## orthorhombic PdSe2 in #64
r²SCAN+rVV10 results
spectral reflectance R(λ) at 450 nm: 62 %
spectral reflectance R(λ) at 550 nm: 58 %
spectral reflectance R(λ) at 633 nm: 59 %
spectral reflectance R(λ) at 650 nm: 59 %

## monoclinic CuV2Te4 in #6
r2SCAN results
mean Bader charge on copper atoms: 0.20 e
mean Bader charge on vanadium atoms: 1.15 e
mean Bader charge on tellurium atoms: -0.62 e

## orthorhombic Ag2Au7Ga2 in #71
r2SCAN results
remark: metallic, and in good metals electrons carry most of the heat
B/G ratio: 5.01
longitudinal wave speed c_L: 3.23 km/s
shear sound velocity: 1.28 km/s
Debye-averaged speed of sound: 1.45 km/s
Debye temperature θ_D: 166 K
κ_L,min: 0.48 W m-1 K-1

## monoclinic Nd2NiMnO6 in #14
r²SCAN+U results
remark: 4f levels left out; 4f moments left out
∂E_g/∂p: 8.8 meV/GPa
calculated volumetric deformation potential of the energy gap: -1.54 eV
fractional change in magnetic moment per fractional change in volume: 0.24
bulk modulus −V(∂P/∂V): 174 GPa

## tetragonal FrLiCdSe2 in #119
r²SCAN+rVV10 results
ΔE_hull: 0.0 meV/atom
mass per unit volume: 5.80 g/cm^3
heat of formation with spin-orbit effects included: -1.227 eV/atom

## monoclinic NaPd(SO4)2 in #12
r2SCAN results
absolute value of the nuclear quadrupole coupling constant of sulfur: 5.61 MHz
highest S NQR frequency: 2.89 MHz

## tetragonal La2Pt3AuAl4 in #115
r2SCAN results
Pt–Al nearest-neighbor distance: 2.50 Å
Au–Al nearest-neighbor distance: 2.56 Å
La–Pt nearest-neighbor distance: 3.34 Å

## monoclinic C18H32CdN6O8 in #5
r²SCAN+rVV10 results
splitting of the top two valence bands: 0.00 eV